Relaxed structures from a DFT study of one H2 molecule on free-standing graphene with a ten-atom hole (two fused rings) whose 8 rim atoms each carry one H

They can include metastable forms, forms that only their symmetry keeps from distorting, and reference structures, such as a clean host or a free molecule. Many lattices were held, and may come from another functional. Learned potentials proposed many of the starting structures, and made any amorphous part.

A sheet (86 C and 10 H atoms), relaxed in r2SCAN+rVV10:
96
Lattice="14.7362 8.508 0 -14.7362 8.508 0 0 0 14" pbc="T T F"
C -3.09 1.784 5.996
H -0.972 1.914 5.957
H 2.186 1.973 6.047
C -4.318 2.492 6.021
C -1.885 2.496 5.986
C 3.119 2.512 6.039
H 0.617 2.878 6.033
C -6.756 3.9 6.042
C -4.304 3.904 6.029
C -1.848 3.878 6.011
C 3.086 3.904 6.037
C 5.529 3.902 6.034
C 0.617 3.956 6.029
C -7.981 4.607 6.044
C -5.533 4.613 6.039
C -3.075 4.604 6.026
C -0.599 4.613 6.021
C 1.838 4.623 6.034
C 4.305 4.616 6.035
C 6.759 4.609 6.034
C -10.419 6.015 6.034
C -7.975 6.023 6.044
C -5.528 6.024 6.041
C -3.073 6.022 6.033
C -0.612 6.031 6.027
C 1.845 6.037 6.033
C 4.303 6.037 6.035
C 6.759 6.031 6.034
C 9.206 6.021 6.03
C -11.647 6.724 6.016
C -9.203 6.732 6.039
C -6.755 6.732 6.043
C -4.297 6.729 6.039
C -1.843 6.736 6.031
C 0.615 6.738 6.031
C 3.077 6.744 6.035
C 5.528 6.742 6.036
C 7.98 6.734 6.031
C 10.441 6.718 6.027
C -11.631 8.125 6.01
C -9.21 8.147 6.036
C -4.301 8.149 6.04
C -1.844 8.147 6.035
C -6.759 8.152 6.042
C 0.613 8.158 6.034
C 3.075 8.159 6.037
C 5.528 8.157 6.038
C 7.984 8.158 6.034
C 10.453 8.169 6.014
H 12.59 8.39 5.962
H -12.592 8.625 5.993
C -10.454 8.846 6.027
C -7.985 8.857 6.039
C -5.529 8.858 6.041
C -3.075 8.856 6.038
C -0.613 8.857 6.035
C 1.843 8.868 6.036
C 4.3 8.866 6.039
C 6.759 8.864 6.039
C 9.209 8.868 6.028
C 11.63 8.89 5.988
C -10.442 10.297 6.032
C -7.981 10.281 6.036
C -5.529 10.273 6.039
C -3.078 10.271 6.039
C -0.616 10.277 6.037
C 1.842 10.279 6.036
C 4.296 10.286 6.042
C 6.754 10.283 6.041
C 9.202 10.283 6.03
C -9.206 10.994 6.033
C -6.76 10.984 6.037
C -4.303 10.978 6.039
C -1.846 10.979 6.04
C 0.611 10.984 6.035
C 3.072 10.993 6.039
C 5.527 10.991 6.043
C 7.974 10.992 6.039
C -6.76 12.406 6.035
C -4.306 12.399 6.038
C -1.838 12.393 6.044
C 0.598 12.403 6.035
C 3.074 12.411 6.037
C 5.532 12.402 6.044
C -5.529 13.113 6.035
C -3.086 13.112 6.043
C -0.618 13.06 6.044
C 1.847 13.137 6.027
C 4.303 13.111 6.039
C -3.119 14.503 6.041
C 1.884 14.519 6.008
H 0.971 15.102 5.985
H -0.617 14.138 6.053
H -2.186 15.043 6.052
H 14.439 8.645 7.904
H 0.152 16.576 8.043

A sheet (86 C and 10 H atoms), relaxed in r2SCAN+rVV10:
96
Lattice="14.7362 8.508 0 -14.7362 8.508 0 0 0 14" pbc="T T F"
H -0.971 1.912 5.949
C -11.647 6.724 5.936
C -11.63 8.125 5.926
H -12.592 8.624 5.902
C 1.885 14.52 5.926
H 0.973 15.103 5.9
C -3.089 1.784 5.975
H 2.187 1.973 5.976
C -4.317 2.492 5.99
C -1.884 2.496 5.967
C 3.12 2.513 5.974
H 0.618 2.879 5.993
C -6.755 3.901 5.997
C -4.303 3.904 5.994
C -1.847 3.878 5.982
C 3.087 3.904 5.982
C 5.529 3.902 5.981
C 0.618 3.956 5.989
C -7.98 4.607 5.991
C -5.532 4.613 5.997
C -3.074 4.604 5.991
C -0.597 4.613 5.986
C 1.839 4.623 5.987
C 4.306 4.616 5.983
C 6.76 4.61 5.985
C -10.418 6.015 5.963
C -7.974 6.024 5.987
C -5.527 6.025 5.996
C -3.072 6.023 5.994
C -0.611 6.032 5.987
C 1.846 6.037 5.987
C 4.304 6.038 5.988
C 6.76 6.031 5.989
C 9.207 6.022 5.988
C -9.202 6.733 5.973
C -6.754 6.733 5.991
C -4.296 6.73 5.995
C -1.842 6.737 5.99
C 0.616 6.739 5.987
C 3.078 6.745 5.988
C 5.529 6.743 5.99
C 7.981 6.735 5.99
C 10.442 6.719 5.988
C -9.209 8.147 5.97
C -4.3 8.149 5.993
C -1.843 8.147 5.989
C -6.759 8.152 5.988
C 0.614 8.159 5.986
C 3.076 8.16 5.988
C 5.529 8.158 5.993
C 7.985 8.159 5.994
C 10.455 8.169 5.983
H 12.593 8.391 5.955
C -10.454 8.847 5.953
C -7.984 8.857 5.98
C -5.528 8.858 5.99
C -3.074 8.856 5.991
C -0.612 8.857 5.986
C 1.844 8.869 5.984
C 4.301 8.867 5.99
C 6.76 8.864 5.995
C 9.211 8.868 5.992
C 11.632 8.89 5.969
C -10.441 10.297 5.965
C -7.98 10.282 5.978
C -5.528 10.273 5.988
C -3.077 10.271 5.988
C -0.615 10.277 5.982
C 1.843 10.279 5.979
C 4.297 10.286 5.988
C 6.755 10.283 5.996
C 9.203 10.283 5.994
C -9.205 10.994 5.974
C -6.759 10.985 5.984
C -4.302 10.978 5.988
C -1.845 10.979 5.984
C 0.612 10.984 5.975
C 3.073 10.993 5.98
C 5.528 10.991 5.992
C 7.975 10.992 5.997
C -6.759 12.406 5.986
C -4.305 12.4 5.988
C -1.838 12.393 5.984
C 0.599 12.403 5.966
C 3.075 12.412 5.97
C 5.533 12.403 5.987
C -5.528 13.114 5.988
C -3.085 13.112 5.989
C -0.617 13.06 5.975
C 1.848 13.138 5.953
C 4.304 13.112 5.973
H -0.616 14.138 5.976
C -3.118 14.503 5.992
H -2.185 15.043 5.999
H 0.034 0.192 7.91
H -0.155 16.515 8.1

A sheet (86 C and 10 H atoms), relaxed in r2SCAN+rVV10:
96
Lattice="14.7362 8.508 0 -14.7362 8.508 0 0 0 14" pbc="T T F"
H 0.144 0.546 5.93
H 0.131 16.834 6.078
H 2.184 1.971 8.008
C 3.117 2.511 8.016
H 0.615 2.877 8.024
C -4.306 3.903 8.027
C -1.85 3.877 8.039
C 3.084 3.903 8.018
C 5.527 3.901 8.022
C 0.616 3.955 8.025
C -5.534 4.612 8.021
C -3.077 4.604 8.029
C -0.6 4.612 8.031
C 1.836 4.622 8.02
C 4.303 4.615 8.021
C 6.758 4.608 8.022
C -7.976 6.022 8.017
C -5.529 6.024 8.019
C -3.074 6.022 8.024
C -0.614 6.03 8.027
C 1.844 6.036 8.022
C 4.301 6.037 8.021
C 6.757 6.03 8.022
C 9.204 6.02 8.025
C -9.205 6.731 8.02
C -6.757 6.731 8.017
C -4.299 6.729 8.02
C -1.844 6.735 8.025
C 0.613 6.737 8.024
C 3.075 6.743 8.02
C 5.527 6.741 8.021
C 7.978 6.733 8.024
C 10.44 6.717 8.027
C -11.632 8.124 8.043
C -9.211 8.146 8.022
C -4.302 8.148 8.019
C -1.845 8.146 8.022
C -6.761 8.151 8.018
C 0.611 8.157 8.022
C 3.073 8.158 8.02
C 5.527 8.157 8.02
C 7.982 8.157 8.023
C 10.452 8.168 8.035
C -10.456 8.845 8.029
C -7.986 8.856 8.019
C -5.531 8.857 8.018
C -3.077 8.855 8.02
C -0.615 8.856 8.022
C 1.841 8.867 8.021
C 4.298 8.865 8.019
C 6.757 8.863 8.02
C 9.208 8.867 8.027
C 11.629 8.889 8.05
C -10.444 10.296 8.023
C -7.982 10.28 8.022
C -5.53 10.272 8.019
C -3.079 10.27 8.019
C -0.617 10.276 8.021
C 1.84 10.278 8.021
C 4.295 10.285 8.017
C 6.753 10.282 8.018
C 9.201 10.282 8.026
C 11.645 10.291 8.046
C -9.208 10.993 8.023
C -6.761 10.983 8.021
C -4.305 10.977 8.019
C -1.848 10.978 8.019
C 0.61 10.983 8.022
C 3.07 10.992 8.019
C 5.525 10.99 8.017
C 7.972 10.991 8.02
C 10.416 10.999 8.032
C -6.762 12.405 8.022
C -4.308 12.398 8.02
C -1.84 12.391 8.017
C 0.596 12.402 8.024
C 3.073 12.41 8.022
C 5.53 12.401 8.017
C 7.979 12.407 8.018
C -5.531 13.112 8.022
C -3.088 13.111 8.018
C -0.62 13.058 8.018
C 1.846 13.136 8.03
C 4.302 13.11 8.02
C 6.753 13.114 8.016
H -0.619 14.136 8.015
C -3.121 14.502 8.02
C 1.883 14.518 8.044
C 4.316 14.522 8.024
H -2.188 15.042 8.015
C 3.088 15.231 8.038
H -0.974 1.912 8.07
C -1.887 2.495 8.054
H 12.59 8.39 8.062
H -12.593 8.624 8.056
H 0.97 15.101 8.063
